Simulation summary

## arsenic tritelluride [C2/m, #12], neutral vacancy on the tellurium sublattice (V_Te) (site 1 of 3), As-rich case, periodic cell with 30 atoms
DFT (LDA) results
remark: doubtful: it includes the strain energy of another functional's geometry
E_form: 1.56 eV

## ordered Hf₀.₅Ti₁.₅N [Pmn2₁, #31]
SCAN results
remark: doubtful: it includes the strain energy of another functional's geometry
ΔE_f: -1.46 eV/atom

## alpha-SnS [Pnma], (010) surface, 8.1 Å film
WC results
remark: doubtful: it includes the strain energy of another functional's geometry
surface energy: 0.43 J m⁻²

## ordered Mg₀.₂₅Cd₀.₂₅Zn₀.₂₅Hg₀.₂₅Te [Aem2, #39]
PET-MAD-S 1.6 (machine-learned potential) results
incompressibility: 40 GPa